formula  theory  remark  result
RhTe2–ML BiOCl interface  r2SCAN+rVV10 with HSE06 band edges  this method failed a lab check: a barrier's change between two contacts, against spectra  n-type Schottky barrier height 0.339 eV
orthorhombic Pd3S(001) deposited on cubic PbTe(110)  r2SCAN+rVV10 with HSE06 band edges  this method failed a lab check: a barrier's change between two metals on one substrate  n-type Schottky barrier height 0.08 eV; p-type Schottky barrier height 0.12 eV
V3Ir on AlGaN2(10-10)  r2SCAN with HSE06 band edges  this method failed its lab check  n-type Schottky barrier height 1.65 eV; p-type Schottky barrier height 2.53 eV
Cr3Si on AlGaN2(0001)  r2SCAN with HSE06 band edges  this method failed its lab check  n-type Schottky barrier height 1.75 eV; p-type Schottky barrier height 2.44 eV
Er2Pt contact on SiGe(001)  r2SCAN with HSE06 band edges  this method failed its lab check; 4f levels left out  n-type Schottky barrier height 0.23 eV
Er contact on Ga2AsSb(001)  r2SCAN with HSE06 band edges  this method failed a lab check: a barrier's change between two contacts on one III–V crystal; this method failed a lab check: a barrier's change between two nitrides or other such compounds on Si or Ge; 4f levels left out  n-type Schottky barrier height 0.11 eV; p-type Schottky barrier height 0.30 eV
Cu3Au(111) in contact with LaInO3(010)  r2SCAN+rVV10 with HSE06 band edges  -  n-type Schottky barrier height 2.19 eV
HfTe2–ML BiOBr interface  r2SCAN+rVV10 with HSE06 band edges  this method failed a lab check: a barrier's change between two contacts, against spectra  n-type Schottky barrier height -0.086 eV
monolayer BiOBr on Pt(111)  r2SCAN+rVV10 with HSE06 band edges  this method failed a lab check: a barrier's change between two contacts, against spectra  n-type Schottky barrier height 0.055 eV
GdSi2 contact on InGaP2(001)  r2SCAN with HSE06 band edges  this method failed its lab check; 4f levels left out  n-type Schottky barrier height 0.78 eV
Ti(10-10)–ML PbI2 interface  r2SCAN+rVV10 with HSE06 band edges  the sheet didn't stay whole; this method failed a lab check: a barrier's change between two contacts, against spectra  n-type Schottky barrier height 0.58 eV
NiAs-type RhTe(10-11) deposited on monoclinic Bi2Se3O10(11-1)  r2SCAN+rVV10 with HSE06 band edges  this method failed a lab check: a barrier's change between two metals on one substrate  n-type Schottky barrier height 1.50 eV